transition-state theory on optB88-vdW//r²SCAN+rVV10 gives (cyclopentadienyl)tris(dimethylamido)hafnium adsorbed on a full inhibitor layer of CF3COOH (bound by CF3COOH → C2O2F3* + ½ H2; 6.3 per nm²), less one molecule per cell, on clean ruthenium (0001) surface (1.57 nm² periodic slab model) (remark: not checked against measurements; the adsorbed precursor is ionized, so this holds only at about one per cell; with estimated vibrations) a Arrhenius activation energy of molecular desorption (250 °C) of 1.03 eV, a log10 of the rate constant of molecular desorption in s⁻¹ (150 °C) of 6.8, a log10 of the rate constant of molecular desorption in s⁻¹ (250 °C) of 9.1 and a log10 of the rate constant of molecular desorption in s⁻¹ (350 °C) of 10.7.
transition-state theory on ωB97M-V//r²SCAN+rVV10 gives tricarbonyl(1,3-cyclohexadiene)ruthenium adsorbed on a full inhibitor layer of bis(dimethylamino)dimethylsilane (bound by SiMe2(NMe2)2 + H* → SiC4H12N* + C2H7N; 2.1 per nm²), less one molecule per cell, on a-SiO2 (4.1 OH/nm²) (1.45 nm² periodic slab model) (remark: not checked against measurements; one patch of a glass that a learned potential made; the reference layer relaxed to a lower form; the slab has a lower form; with estimated vibrations) a Arrhenius activation energy of molecular desorption (250 °C) of 0.66 eV, a log10 of the rate constant of molecular desorption in s⁻¹ (150 °C) of 10.2, a log10 of the rate constant of molecular desorption in s⁻¹ (250 °C) of 11.7 and a log10 of the rate constant of molecular desorption in s⁻¹ (350 °C) of 12.7.
transition-state theory on r²SCAN+rVV10 gives PCl3 adsorbed on a-HfO2 (6.7 OH/nm²) (1.19 nm² periodic slab model) (remark: not checked against measurements; one patch of a glass that a learned potential made) a Arrhenius activation energy of molecular desorption (250 °C) of 0.68 eV, a log10 of the prefactor of molecular desorption in s⁻¹ (250 °C) of 16.3, a log10 of the rate constant of molecular desorption in s⁻¹ (150 °C) of 8.1, a log10 of the rate constant of molecular desorption in s⁻¹ (250 °C) of 9.7, a log10 of the rate constant of molecular desorption in s⁻¹ (350 °C) of 10.8 and a log10 of the rate constant of molecular desorption in s⁻¹ (450 °C) of 11.5.
transition-state theory on r²SCAN+rVV10 gives RuO4 adsorbed on a full inhibitor layer of 1,2,4-triazole (bound by triazole + NH2* → C2H2N3* + NH3; 3.4 per nm²), less one molecule per cell, on amorphous Si3N4 surface with 4.3 NH2 nm⁻² and 4.3 NH nm⁻² (1.16 nm² periodic slab model) (remark: not checked against measurements; one patch of a glass that a learned potential made; the slab has a lower form; with estimated vibrations) a Arrhenius activation energy of molecular desorption (250 °C) of 0.52 eV, a log10 of the prefactor of molecular desorption in s⁻¹ (250 °C) of 15.4, a log10 of the rate constant of molecular desorption in s⁻¹ (150 °C) of 9.2, a log10 of the rate constant of molecular desorption in s⁻¹ (250 °C) of 10.4 and a log10 of the rate constant of molecular desorption in s⁻¹ (350 °C) of 11.2.
transition-state theory on optB88-vdW//r²SCAN+rVV10 predicts that (cyclopentadienyl)tris(dimethylamido)hafnium adsorbed on a full inhibitor layer of trimethoxy(phenyl)silane (bound by SiPh(OMe)3 → SiC9H13O3* + ½ H2; 1.3 per nm²) on clean tungsten (110) surface (1.48 nm² periodic slab model) (remark: not checked against measurements; with estimated vibrations) has a Arrhenius activation energy of molecular desorption (250 °C) of 1.30 eV, a log10 of the rate constant of molecular desorption in s⁻¹ (150 °C) of 3.6, a log10 of the rate constant of molecular desorption in s⁻¹ (250 °C) of 6.6 and a log10 of the rate constant of molecular desorption in s⁻¹ (350 °C) of 8.6.
transition-state theory on HSE06-D3(BJ)//r²SCAN+rVV10 gives MoCl5 adsorbed on a full inhibitor layer of (dimethylamino)trimethylsilane (bound by SiMe3(NMe2) + H* → SiC3H9* + C2H7N; 2.7 per nm²) on a-Al2O3 (7.2 OH/nm²) (1.11 nm² periodic slab model) (remark: not checked against measurements; one patch of a glass that a learned potential made; the slab has a lower form; with estimated vibrations) a Arrhenius activation energy of molecular desorption (400 °C) of 0.69 eV, a log10 of the rate constant of molecular desorption in s⁻¹ (250 °C) of 9.9, a log10 of the rate constant of molecular desorption in s⁻¹ (400 °C) of 11.4 and a log10 of the rate constant of molecular desorption in s⁻¹ (550 °C) of 12.3.
transition-state theory on rev-vdW-DF2//r²SCAN+rVV10 gives (dimethylamino)trimethylsilane adsorbed on clean TiN(100) (1.16 nm² periodic slab model) (remark: not checked against measurements) a Arrhenius activation energy of molecular desorption (250 °C) of 0.88 eV, a log10 of the rate constant of molecular desorption in s⁻¹ (150 °C) of 8.9, a log10 of the rate constant of molecular desorption in s⁻¹ (250 °C) of 10.9, a log10 of the rate constant of molecular desorption in s⁻¹ (350 °C) of 12.2 and a log10 of the rate constant of molecular desorption in s⁻¹ (450 °C) of 13.2.